Simulation summary

We ran RPBE ΔSCF on r2SCAN+rVV10 geometries on a C atom (bonded to 3 F and C) of intact adsorbed CF3COOH on Mo(110) surface with a 1/2 ML (2×1) oxygen overlayer in threefold sites (at a coverage of 0.89/nm²) (remark: its lab check passed, but had no case like this; at best metastable, as a reacted form is lower) and found that its core-level C 1s binding energy (from the Fermi level, calibrated to one measured line) is 292.04 eV. When TiO2 (anatase) (101) surface, clean before treatment, with O loss of 7.8 atoms/nm² compensated by 2 F per lost O (surface unit cell of 1.16 nm²) is calculated with r2SCAN+rVV10 (remark: a rebuilt layer, which a real surface needn't reach), the mean Bader charge before the modification (surface Ti bonded to 2 F of the added atoms) is 2.31 e, the mean Bader charge after the modification (surface Ti bonded to 2 F of the added atoms) is 2.41 e, the mean length of the intact back bonds to O before the modification (surface Ti bonded to 2 F of the added atoms) is 1.968 Å and the mean length of the intact back bonds to O after the modification (surface Ti bonded to 2 F of the added atoms) is 1.959 Å. When off-center C on Mo's site in Mo5Si3 (I4/mcm) (the 16k Mo site) is calculated with r²SCAN, the relaxation volume (192-site supercell) is -0.9 Å³, the distance from the defect atom to the nearest Mo atom is 2.05 Å, the displacement of the C defect atom from the center of its site is 1.20 Å and the Bader charge of the C defect atom is -1.35 e. When the reaction O-H* + HfCl4 → O-HfCl3* + HCl at a full inhibitor layer of bis(dimethylamino)dimethylsilane (bound by SiMe2(NMe2)2 + H* → SiC4H12N* + C2H7N; 2.1 per nm²) on a-SiO2 (4.1 OH/nm²) (1.45 nm² supercell, gas pressure 10 Pa) is calculated with transition-state theory on rev-vdW-DF2//r2SCAN+rVV10 (remark: not checked against measurements; from a constrained structure, not a true saddle; one patch of a glass that a learned potential made; the slab has a lower form; the top may be a constrained point on the way into the layer; with estimated vibrations), the Arrhenius activation energy of the reaction from the adsorbed state (250 °C) is 0.47 eV, the log10 of the rate constant of the reaction from the adsorbed state in s⁻¹ (250 °C) is 8.6, the log10 of the reverse rate constant in s⁻¹ (250 °C) is 10.4 and the log10 of the reaction probability per collision (250 °C) is -2.2. We ran rev-vdW-DF2 on Rh(CH2CHCH2)2* → Rh(CH2CHCH2)* + CH2CHCH2* on Si-terminated RhSi(011) (MnP type, lattice parameters b < a < c) and found that its Rh-C distance in the transition state (breaking bond) is 2.65 Å, its magnitude of the transition state's imaginary frequency (rigid slab) is 287 cm-1, its net Bader charge on the adsorbate in the transition state is -1.69 e and its zero-point correction to the forward barrier is -0.09 eV. We ran r²SCAN on an O vacancy filled by one H in amorphous InGaZnO4 (defect charge -1, H bridging Ga and Zn at 1.66 and 1.77 Å respectively, H to nearest O 2.43 Å) (remark: a learned potential made the glass; this method's wavenumbers just missed their lab check) and found that its highest harmonic wavenumber of H is 1640 cm-1 and its Bader charge of H is -0.51 e. When atomic Cl adsorbed on Si-terminated CoSi2(111) precovered with 2.0 Co(Cp) per nm² (1.49 nm² cell) is calculated with r2SCAN+rVV10//rev-vdW-DF2 (remark: the same calculation in rev-vdW-DF2 missed its lab check on clean surfaces), the adsorption energy (negative if bound) is -3.69 eV. We ran r²SCAN on an isolated [0001] nanowire with a diameter of 0.8 nm, made of elemental ruthenium (P6_3/mmc, hexagonal) (16 atoms per unit cell) (remark: this method missed its lab check on elements' work functions; magnetic here, unlike the bulk, perhaps spuriously) and found that its work function is 4.37 eV.